Simulation summary

compound & space group & case & functional & result \\
\hline
copper chromium sulfide (Cu$_{2}$CrS$_{4}$) & P$\bar{4}$2m & - & r2SCAN+rVV10 & calculated lowest direct band-gap energy E$_{dir}$ 0.552 eV \\
cubic distrontium silicide & Fm$\bar{3}$m & +0.8% (001) biaxial strain & DFT (r2SCAN) & elastic strain energy 1.007 meV per atom; average in-plane stress (tensile positive) 0.612 GPa \\